First-principles data

* amorphous indium gallium zinc oxide with an atomic ratio of In:Ga:Zn = 3:1:2, O atom (neighbours Zn at 1.95 Å (which has 4 O), In at 2.06 Å (6 O), In at 2.08 Å (5 O)), sample 7, generated by quenching, no defect introduced: LAK ΔSCF on r²SCAN geometries (remark: not checked against measurements; a learned potential made the glass) core-level O 1s binding-energy shift (relative to its element's mean in the defect-free film) -0.39 eV
* zinc oxide, vacancy–Sn complex (VZn–SnZn), charge 0, atom: O with 3 Zn at 1.88 to 1.89 Å, 2.1 Å from the defect: HSE06 ΔSCF on r²SCAN geometries (remark: such values missed their lab check) core-level O 1s binding-energy shift (relative to the perfect crystal) -1.29 eV
* amorphous InGaZnO4 of low density (4.75 g/cm³), hydroxyl's O at interstitial H (charge +1): LAK ΔSCF on r²SCAN geometries (remark: a learned potential made the glass; without the cell's charged background, about 0.2 eV higher per unit of positive charge; some sites aren't minima in HSE06; some sites include a lasting rearrangement of the glass) core-level O 1s binding-energy shift (relative to its element's mean in the defect-free film, mean over the 3 sites where it's bonded to 2 In and 1 Zn) 1.71 eV, core-level O 1s binding-energy shift (relative to its element's mean in the defect-free film, mean over the 3 sites where it's bonded to 3 In) 2.04 eV, core-level O 1s binding-energy shift (relative to its element's mean in the defect-free film, mean over the 3 sites where it's bonded to 1 In and 1 Ga) 2.03 eV, core-level O 1s binding-energy shift (relative to its element's mean in the defect-free film, mean over the 3 sites where it's bonded to 1 In, 1 Ga and 1 Zn) 2.09 eV, core-level O 1s binding-energy shift (relative to its element's mean in the defect-free film, mean over the 7 sites where it's bonded to 1 In and 2 Zn) 1.69 eV
* H-covered Si(100)-p(2×1) with all dimers doubly occupied (one H per dimer Si), O atom (in C4H10AlO; bonded to C and Al) of the adsorbed product of the step Si-H* + AlMe2(OiPr) → Si-AlMe(OiPr)* + CH4, adsorbed at a surface density of 0.85 × 10¹⁴ per cm²: PBEsol ΔSCF on r²SCAN+rVV10 geometries (remark: not checked against measurements; the product may have lower forms) core-level O 1s binding-energy shift (relative to O bonded to C and Al in gaseous AlMe2(OiPr)) -1.05 eV
* amorphous In-Zn oxide (In:Zn = 1:3), O atom (of a hydroxyl; neighbours Zn at 2.09 Å (which has 4 O), In at 2.24 Å (6 O), In at 2.26 Å (6 O); H at 0.976 Å; 0.98 Å from the defect) at interstitial H (charge -1; as a hydroxyl; nearest metals Zn at 2.2 Å, Zn at 2.3 Å, In at 2.5 Å, In at 2.6 Å and In at 2.6 Å): LAK ΔSCF on r²SCAN geometries (remark: a learned potential made the glass; it may ionize in a larger cell; metals trap two of the electrons, and in HSE06 such forms are almost never as stable as charge +1; includes a lasting rearrangement of the glass; without the cell's charged background, about 0.2 eV higher per unit of positive charge) core-level O 1s binding-energy shift (relative to its element's mean in the defect-free film) 1.01 eV
* dehydrated amorphous SiO₂ with strained, exposed Si sites and 1.4 free OH/nm², O atom (in C7H6O; bonded to C, and to Si of the surface) of reacted benzaldehyde (inserted into a surface Si-O bond), adsorbed at a surface density of 0.69 × 10¹⁴ per cm²: PBEsol ΔSCF on r²SCAN+rVV10 geometries (remark: not checked against measurements; one small patch, and a learned potential made the glass; the surface is metastable, as it has a lower form; other products may be lower) core-level O 1s binding-energy shift (relative to O bonded to C in gaseous benzaldehyde) 0.55 eV
* W(110)/amorphous Al₂O₃/W(110) with an excess of 6.2 O atoms nm⁻², O atom (bonded to 2 Al at 1.84 to 1.85 Å and 1 W at 2.17 Å; 3.1 Å from the defect's centre; 2.2 Å into the amorphous Al2O3 from the electrode's outer plane) at Al on W's site (in the electrode's outer plane) in a stack: PBEsol ΔSCF on r²SCAN geometries (remark: atoms' shifts narrowly missed their lab check; one small model of the interface; the stack has a lower, rebuilt form; includes a wider rearrangement of the stack; the shift's zero is unsure by a few tenths of an eV) core-level O 1s binding-energy shift (relative to the mean line 3 to 5.5 Å from the metal in the amorphous Al2O3 without the defect) -1.36 eV, initial-state part of the O 1s shift (relative to the mean line 3 to 5.5 Å from the metal in the amorphous Al2O3 without the defect) -0.31 eV, final-state (screening) part of the O 1s shift (relative to the mean line 3 to 5.5 Å from the metal in the amorphous Al2O3 without the defect) -1.05 eV
* amorphous In-Ga oxide (In:Ga = 1:1), O atom (neighbours Ga at 1.97 Å (which has 5 O), In at 2.13 Å (6 O), In at 2.19 Å (6 O); 2.42 Å from the defect) at interstitial H (charge -1; as H on metal; nearest metals Ga at 1.6 Å, Ga at 2.0 Å, Ga at 2.8 Å, In at 3.2 Å and In at 3.2 Å): LAK ΔSCF on r²SCAN geometries (remark: not checked against measurements; a learned potential made the glass; usually not the lowest form at this charge; without the cell's charged background, about 0.2 eV higher per unit of positive charge) core-level O 1s binding-energy shift (relative to its element's mean in the defect-free film) -0.40 eV
* amorphous indium gallium zinc oxide with an atomic ratio of In:Ga:Zn = 2:1:2, O atom (neighbours Ga at 1.78 Å (which has 4 O), Ga at 1.91 Å (5 O), In at 2.15 Å (6 O)), sample 4, generated by quenching, no defect introduced: LAK ΔSCF on r²SCAN geometries (remark: not checked against measurements; a learned potential made the glass) core-level O 1s binding-energy shift (relative to its element's mean in the defect-free film) -0.10 eV
* hydroxylated monoclinic HfO₂(-111) surface (2.3 terminal OH/nm², 2.3 bridging OH/nm²), O atom (in C13H17HfO; bonded to C and Hf, and to Hf of the surface) of the adsorbed product of the step O-H* + Hf(MeCp)2Me(OMe) → O-Hf(MeCp)2(OMe)* + CH4, adsorbed at a surface density of 0.76 × 10¹⁴ per cm²: PBEsol ΔSCF on r²SCAN+rVV10 geometries (remark: not checked against measurements; the product may have lower forms) core-level O 1s binding-energy shift (relative to O bonded to C and Hf in gaseous Hf(MeCp)2Me(OMe)) 0.35 eV
* amorphous HfO₂ film on amorphous Al₂O₃, O atom (bonded to 3 Al at 1.84 to 1.92 Å and 1 Hf at 2.53 Å; 1.3 Å into the amorphous Al2O3 from the interface) in a stack: HSE06 ΔSCF (remark: atoms' shifts narrowly missed their lab check; one small model of the interface; the band offset between the layers probably has the wrong sign) core-level O 1s binding-energy shift (relative to the mean line inside the amorphous HfO2) 0.83 eV
* amorphous indium gallium zinc oxide with an atomic ratio of In:Ga:Zn = 2:1:1, O atom (neighbours Zn at 1.92 Å (which has 4 O), In at 2.12 Å (5 O), In at 2.14 Å (6 O), In at 2.56 Å (6 O)), sample 2, generated by quenching, no defect introduced: r²SCAN ΔSCF (remark: not checked against measurements; a learned potential made the glass) core-level O 1s binding-energy shift (relative to its element's mean in the defect-free film) -0.20 eV
* Si₄O₅N₂/Si(001) interface, O atom (bonded to 2 Si at 1.63 to 1.65 Å with an angle of 121°; 3.4 Å from the defect's centre; 1.8 Å into the Si from the interface) at a Si dangling bond (backed by three Si, a model of the Pb1 centre) (charge 0; spin moment 1 μB; 1.1 Å into the Si from the interface) in a stack: HSE06 ΔSCF (remark: atoms' shifts narrowly missed their lab check; one small model of the interface; the mean of any spin-split line) core-level O 1s binding-energy shift (relative to the same atom without the defect) -0.06 eV
* model 4 of SiO₂ on polar 4H-SiC surfaces, O atom (bonded to 1 H at 1.00 Å and 2 Si at 1.75 to 1.78 Å; bonded to the added H; 0.9 Å into the amorphous SiO2 from the interface at the Si face (0001) of 4H-SiC) at a regular C-C bond with added H (charge +1; 0.2 Å into the 4H-SiC from the interface at the Si face (0001) of 4H-SiC) in a stack: r²SCAN ΔSCF on HSE06 geometries (remark: atoms' shifts narrowly missed their lab check; one small model of the interface; the passivant doesn't stay bonded at the defect) core-level O 1s binding-energy shift (relative to the same atom without the defect) 3.15 eV
* pristine TiN(100), O atom (bonded to S, and to Ti of the surface) of intact adsorbed MeSO3H, adsorbed at a surface density of 0.86 × 10¹⁴ per cm²: PBEsol ΔSCF on r²SCAN+rVV10 geometries (remark: not checked against measurements; at best metastable, as a reacted form is lower) core-level O 1s binding-energy shift (relative to O bonded to S in gaseous MeSO3H, after adding the adsorbate-free surface's work function) -1.57 eV
* amorphous indium gallium zinc oxide with an atomic ratio of In:Ga:Zn = 4:2:3, O atom (neighbours Zn at 1.91 Å (which has 4 O), In at 2.11 Å (5 O), In at 2.14 Å (6 O), Zn at 2.26 Å (5 O)), sample 5, generated by quenching, no defect introduced: HSE06 ΔSCF on r²SCAN geometries (remark: not checked against measurements; a learned potential made the glass) core-level O 1s binding-energy shift (relative to its element's mean in the defect-free film) -0.26 eV
* amorphous ZrO₂ film on amorphous Al₂O₃, O atom (bonded to 3 Zr at 2.08 to 2.25 Å; 5.2 Å from the defect's centre; 4.4 Å into the amorphous ZrO2 from the interface) at an O vacancy (charge +2; 1.7 Å into the amorphous ZrO2 from the interface) in a stack: r²SCAN ΔSCF on HSE06 geometries (remark: atoms' shifts narrowly missed their lab check; one small model of the interface; includes a wider rearrangement of the stack) core-level O 1s binding-energy shift (relative to the same atom without the defect) 0.81 eV
* clean Ir(111) surface, O atom (in C4CrO4; bonded to C; O-C 1.17 Å) of reacted Cr(CO)6 (split into C4CrO4 (on Ir) and 2 × CO (on Ir)), adsorbed at a surface density of 0.98 × 10¹⁴ per cm²: r²SCAN ΔSCF on r²SCAN+rVV10 geometries (remark: not checked against measurements; other products may be lower) core-level O 1s binding-energy shift (relative to O bonded to C in gaseous Cr(CO)6, after adding the adsorbate-free surface's work function) -3.59 eV, initial-state part of the O 1s shift (relative to O bonded to C in gaseous Cr(CO)6, after adding the adsorbate-free surface's work function) -0.83 eV, final-state (screening) part of the O 1s shift (relative to O bonded to C in gaseous Cr(CO)6, after adding the adsorbate-free surface's work function) -2.76 eV
* monoclinic zirconia, vacancy–Al complex (VO–AlZr), charge -1, on the O site with 4 Zr at 2.15 to 2.27 Å, atom: O with 1 Al at 1.99 Å and 3 Zr at 2.16 to 2.56 Å, 2.0 Å from the defect: HSE06 ΔSCF on r²SCAN geometries (remark: such values missed their lab check) core-level O 1s binding-energy shift (relative to the same site in the perfect crystal) -0.59 eV, core-level O 1s binding-energy shift (relative to the mean over O's sites in the perfect crystal) -0.34 eV
* hexagonal lanthanum oxide in P-3m1, Sb-for-La substitution (SbLa), charge 0, atom: O with 5 La at 2.43 to 2.83 Å, 3.1 Å from the defect: HSE06 ΔSCF on r²SCAN geometries (remark: such values missed their lab check) core-level O 1s binding-energy shift (relative to the same site in the perfect crystal) -0.24 eV, core-level O 1s binding-energy shift (relative to the mean over O's sites in the perfect crystal) -0.51 eV
* o-Hf₀.₅Zr₀.₅O₂(100) on a-SiO₂, O atom (bonded to 2 Hf at 1.97 to 2.64 Å and 1 Zr at 2.03 Å; 2.7 Å from the defect's centre; 3.1 Å into the orthorhombic Hf0.5Zr0.5O2 from the interface) at an O vacancy (charge 0; 5.7 Å into the orthorhombic Hf0.5Zr0.5O2 from the interface) in a stack: HSE06 ΔSCF (remark: atoms' shifts narrowly missed their lab check; one small model of the interface; the alloy is an ordered stand-in) core-level O 1s binding-energy shift (relative to the mean line inside the orthorhombic Hf0.5Zr0.5O2 without the defect) -0.73 eV
* amorphous indium gallium zinc oxide with an atomic ratio of In:Ga:Zn = 1:3:2, O atom (neighbours Zn at 1.85 Å (which has 4 O), Ga at 1.85 Å (4 O), Ga at 1.88 Å (4 O)), sample 4, generated by quenching, no defect introduced: HSE06 ΔSCF on r²SCAN geometries (remark: not checked against measurements; a learned potential made the glass) core-level O 1s binding-energy shift (relative to its element's mean in the defect-free film) 0.76 eV
* amorphous SiO₂ film on amorphous InGaZnO₄, O atom (bonded to 1 H at 0.98 Å, 1 Zn at 2.09 Å and 2 In at 2.23 to 2.26 Å; bonded to the added H; 2.5 Å into the amorphous InGaZnO4 from the interface) at a Ga vacancy with added H (charge -2; 2.9 Å into the amorphous InGaZnO4 from the interface) in a stack: PBEsol ΔSCF on HSE06 geometries (remark: atoms' shifts narrowly missed their lab check; one small model of the interface; includes a wider rearrangement of the stack) core-level O 1s binding-energy shift (relative to the same atom without the defect) 0.56 eV, initial-state part of the O 1s shift (relative to the same atom without the defect) -0.09 eV, final-state (screening) part of the O 1s shift (relative to the same atom without the defect) 0.65 eV
* Ru(0001) with one fcc-bound H atom per top-layer Ru atom, O atom (in CH3O; bonded to C, and to 3 Ru of the surface) of reacted HCHO (turned into CH3O (with H from the slab, on Ru)), adsorbed at a surface density of 0.99 × 10¹⁴ per cm²: PBEsol ΔSCF on r²SCAN+rVV10 geometries (remark: not checked against measurements; other products may be lower) core-level O 1s binding-energy shift (relative to O bonded to C in gaseous HCHO, after adding the adsorbate-free surface's work function) -2.92 eV
* a-HfO₂ on monolayer MoS₂, O atom (bonded to 2 Hf at 1.97 to 1.98 Å with an angle of 133°; 2.2 Å into the amorphous HfO2 from the interface) in a stack: HSE06 ΔSCF on HSE06+D3(BJ) geometries (remark: atoms' shifts narrowly missed their lab check; one small model of the interface) core-level O 1s binding-energy shift (relative to the mean line inside the amorphous HfO2) -0.91 eV
* monoclinic ZrO2(010) between TiN(001) electrodes with 5.5 more O per nm², O atom (bonded to 5 Ti at 2.08 to 2.33 Å; 0.1 Å from the defect's centre; in the electrode's outer plane) at an N vacancy (in the electrode's outer plane) in a stack: LAK ΔSCF on r²SCAN geometries (remark: atoms' shifts narrowly missed their lab check; one small model of the interface; includes a wider rearrangement of the stack; atoms move off their sites) core-level O 1s binding-energy shift (relative to the same atom without the defect) 0.54 eV
* amorphous La₂O₃ film on amorphous SiO₂, O atom (bonded to 1 Si at 1.57 Å and 1 La at 2.34 Å with an angle of 120°; 1.3 Å into the amorphous SiO2 from the interface) in a stack: PBEsol ΔSCF on HSE06 geometries (remark: atoms' shifts narrowly missed their lab check; one small model of the interface; includes this model's interface dipole) core-level O 1s binding-energy shift (relative to the mean line inside the amorphous La2O3) 0.72 eV, initial-state part of the O 1s shift (relative to the mean line inside the amorphous La2O3) -0.49 eV, final-state (screening) part of the O 1s shift (relative to the mean line inside the amorphous La2O3) 1.21 eV
* clean (0001) face of Al₂O₃ in the alpha phase, O atom (bonded to H and C; donating an H bond to O) of intact adsorbed CF3COOH, adsorbed at a surface density of 0.73 × 10¹⁴ per cm²: r²SCAN ΔSCF on r²SCAN+rVV10 geometries (remark: not checked against measurements; at best metastable, as a reacted form is lower; a bond of the surface opens) core-level O 1s binding-energy shift (relative to O bonded to H and C in gaseous CF3COOH) -4.03 eV, initial-state part of the O 1s shift (relative to O bonded to H and C in gaseous CF3COOH) -2.63 eV, final-state (screening) part of the O 1s shift (relative to O bonded to H and C in gaseous CF3COOH) -1.40 eV
* MIM capacitor with TiN(001) electrodes, amorphous HfO₂ and amorphous SiO₂ dielectrics and 1.7 added O per nm², O atom (bonded to 2 Si at 1.63 to 1.65 Å with an angle of 125°; 3.9 Å into the amorphous SiO2 from the electrode's outer plane) in a stack: LAK ΔSCF on r²SCAN geometries (remark: atoms' shifts narrowly missed their lab check; one small model of the interface; the shift's zero is unsure by a few tenths of an eV; includes this model's interface dipole) core-level O 1s binding-energy shift (relative to the mean line 3 to 5.5 Å from the metal in the amorphous HfO2) 0.88 eV
* HfO₂/SiO₂ gate stack on Si₀.₇₅Ge₀.₂₅(001) biaxially strained to Si, O atom (bonded to 2 Si at 1.61 to 1.69 Å with an angle of 157°; 1.7 Å from the defect's centre; 0.1 Å into the amorphous SiO2 from the Si0.75Ge0.25/SiO2 interface at the channel's lower face) at a Si dangling bond (backed by two Ge and one O) (charge -1; at the Si0.75Ge0.25/SiO2 interface at the channel's lower face) in a stack: HSE06 ΔSCF (remark: atoms' shifts narrowly missed their lab check; one small model of the interface; the alloy is an ordered stand-in) core-level O 1s binding-energy shift (relative to the same atom without the defect) -1.04 eV
* a-SiO₂ on (010)-oriented β-Ga₂O₃, O atom (bonded to 2 Si at 1.61 to 1.62 Å with an angle of 140°; 6.2 Å into the amorphous SiO2 from the interface) in a stack: HSE06 ΔSCF (remark: atoms' shifts narrowly missed their lab check; one small model of the interface; includes this model's interface dipole) core-level O 1s binding-energy shift (relative to the mean line inside the β-Ga2O3) 1.03 eV
* monoclinic gallium oxide, vacancy–Sn complex (VGa–SnGa), charge -2, on the Ga site with 4 O at 1.84 to 1.87 Å, atom: O with 3 Ga at 1.89 to 1.94 Å, 2.0 Å from the defect: PBEsol ΔSCF on r²SCAN geometries (remark: such values missed their lab check) core-level O 1s binding-energy shift (relative to the same site in the perfect crystal) -1.82 eV, core-level O 1s binding-energy shift (relative to the mean over O's sites in the perfect crystal) -1.71 eV